Simulation summary

DD-PBE0 on r²SCAN geometries gives an extra Ni atom in amorphous Hf2Si2O5N2 (charge +2, Fermi level at mid-gap, mean over cells' lowest sites) (remark: not checked against measurements; a learned potential made the glass) a solution energy (against a free Ni atom) of -3.00 eV.
PBEsol on rescaled r²SCAN geometries gives a free-standing wire, 0.95 nm across and running along [2-1-10], of Al$_3$Ir [P6$_3$/mmc] (Al$_{15}$Ir$_5$ per period, 20 atoms in total) a density of states at the Fermi level of 0.440 states/(eV atom).
optB88-vdW//rev-vdW-DF2 predicts that the reaction Zr(cyclo[C(CH3)CHCCHCH])(CH3O)(MeCp)(CH3)* → Zr(CH3O)(MeCp)(CH3)* + cyclo[C(CH3)CHCCHCH]* on Al-terminated D023-ZrAl3(110) (remark: this method puts whole depositions too far uphill) has a reaction energy (each species adsorbed separately) of 0.10 eV.
HSE06 on r²SCAN geometries predicts that an O atom (bonded to 1 Ga and 2 Zn; to 2 Ga and 2 Zn without the defect; 3.22 Å from the defect) at an O vacancy holding two H (charge +2; as one H on metal and a hydroxyl; the missing O was bonded to 1 Ga and 2 Zn; nearest metals Ga at 1.7 Å, Zn at 2.1 Å, Zn at 2.1 Å, Zn at 2.9 Å and Zn at 3.8 Å) in amorphous Ga-Zn oxide (Ga:Zn = 1:1) (remark: such values missed their lab check; a learned potential made the glass) has a quadrupole coupling C_Q of ¹⁷O of 4.16 MHz.